hydroxylated monoclinic HfO2(-111), with 2.3 terminal OH and 2.3 bridging OH per nm², surface Hf atom (bonded to 6 O, and to O of the adsorbate; 1.8 Å below the adsorbate-free surface's top heavy atom; one of 2 alike) beside the adsorbed product of the step OH* + MeSO3H → O3SMe* + H2O, coverage 0.76 per nm² by r2SCAN ΔSCF on r2SCAN+rVV10 geometries (remark: its lab check passed, but had no case like this; the product may have lower forms; less sure for a transition metal in a compound) -> XPS chemical shift of Hf 4f7/2 from the substrate component 0.14 eV, Hf 4f7/2 initial-state shift vs. the substrate line 0.07 eV, final-state relaxation term in BE(Hf 4f7/2) − BE(substrate Hf 4f7/2) 0.07 eV
isolated neutral Ag–Sn diatomic system, head-on impact, CM-frame energies, lowest electronic state obtained by scalar-relativistic ωB97M-V (remark: not checked against measurements) -> distance of closest approach at 1000 eV 0.717 angstrom, distance of closest approach at 3000 eV 0.518 angstrom
2H-MoSe₂ (monolayer, free-standing), defect: OH_Se by r2SCAN+rVV10 (remark: not checked against measurements) -> formation energy when neutral (from O2 gas, H2 gas and solid Se) -0.62 eV
bare Si0.5Ge0.5(100), with buckled dimers (p(2×2)), reaction PH3 → PH2* + H*, 1.22 nm² cell, gas at 10 Pa by transition-state theory on optB88-vdW//r2SCAN+rVV10 (remark: r2SCAN+rVV10 missed its lab check on sticking probabilities; a by-product's leaving isn't counted; a lower path may exist; one random arrangement of the alloy; the product can fall back, so it assumes a further step that takes 1 s) -> log10 of the net rate per site in s⁻¹ at 150 °C, for this reaction in the absence of competing ones 4.1, log10 of the net rate per site in s⁻¹ at 250 °C, for this reaction in the absence of competing ones 1.6, log10 of the net rate per site in s⁻¹ at 350 °C, for this reaction in the absence of competing ones -0.4, log10 of the net rate per site in s⁻¹ at 450 °C, for this reaction in the absence of competing ones -1.9
As substituting for one Al atom at a depth of 2.3 Å in Al-terminated θ-CuAl₂(001) by r2SCAN+rVV10 on rescaled rev-vdW-DF2 geometries (remark: the same calculation in rev-vdW-DF2 missed its lab check on pure metals; metastable, as the impurity lies lower away from the site) -> substitution energy E_sub with AsH₃ gas minus 3/2 H₂ as the As reservoir and solid Al as the Al reservoir 0.14 eV, impurity segregation energy, E(this site) − E(same site type 4.7 Å deep) 0.10 eV
Si-Si scission by F⁻(aq) (Si model cluster: SiH₂(OH)-Si(OH)₃), 3 additional explicit H₂O, etchant at 1 mol L⁻¹, associative reaction path by r2SCAN-D4/SMD//B3LYP-D4 (remark: this method missed its lab check) -> ΔG‡(25 °C, largest rise from reactants or any earlier minimum) 81.7 kJ/mol, log₁₀(k_TST/s⁻¹) per bond (25 °C, [etchant] = 1 M) -1.5
Al₂SiO₅ in non-crystalline form, one triplet O2 molecule by transition-state theory on PBE0-D3(BJ) on r2SCAN+rVV10 geometries (remark: not checked against measurements; a learned potential made the glass; the search can miss sites where the gas takes an electron or reacts; uncertain by an order of magnitude or more; a real film may be far more permeable) -> base-10 logarithm of the dilute-gas permeability P in mol/(m s Pa) at 25 °C, median across 5 cells -60.5, base-10 logarithm of the dilute-gas permeability P in mol/(m s Pa) at 200 °C, median across 5 cells -43.9, base-10 logarithm of the dilute-gas permeability P in mol/(m s Pa) at 400 °C, median across 5 cells -35.5, base-10 logarithm of the dilute-gas permeability P in mol/(m s Pa) at 900 °C, median across 5 cells -26.8
gas-phase reaction GaF(OH)2 → GaF(OH) + OH by a collision-limit estimate on r2SCAN-D4//PBE0-D3(BJ) (remark: not checked against measurements) -> log10 of the upper limit to the high-pressure-limit rate constant (s⁻¹) at 200 °C -26.0, log10 of the upper limit to the high-pressure-limit rate constant (s⁻¹) at 300 °C -18.3, log10 of the upper limit to the high-pressure-limit rate constant (s⁻¹) at 400 °C -12.9
amorphous In-Ga-Zn oxide (In:Ga:Zn = 2:1:1), Ga atom (with a share of the trapped electrons; neighbours O at 1.81, 1.85 and 1.93 Å; nearest metal In at 2.67 Å; 1.91 Å from the defect) at an O vacancy (charge 0; the missing O was bonded to 3 In and 1 Ga; nearest metals In at 1.8 Å, Ga at 1.9 Å, In at 2.6 Å, In at 3.4 Å and In at 3.6 Å) by r2SCAN ΔSCF (remark: not checked against measurements; a learned potential made the glass) -> XPS chemical shift ΔE_b of the Ga 2p level relative to its mean in the defect-free film -0.57 eV
polar orthorhombic (Pca21) HfO2 with Ni on 3.12% of the cation sites and compensating vacancies on 1.56% of the O sites, stress-free, one quasi-random Hf31NiO63 cell, uniform polarization reversal with the polar and spacer layers swapping roles by r2SCAN+rVV10 -> average anion displacement relative to the cations 0.544 angstrom, mean effective charge of an anion over its switching displacement -1.95 e
CoSi2 in Fm-3m, fluorite-type structure, under a constant hydrostatic pressure of 8 GPa by DFT (PBEsol) -> a-axis lattice constant 5.248 angstrom; vs experimental value: CoSi2 (CaF2 type, Fm-3m) at ambient pressure: a = 5.37 Å
gas-phase dissociative ionization e⁻ + ZnH(OEt) → Zn(OEt) + H⁺ + 2 e⁻ by r2SCAN-D4//ωB97X-D3(BJ) (remark: not checked against measurements) -> thermochemical onset at 0 K 16.98 eV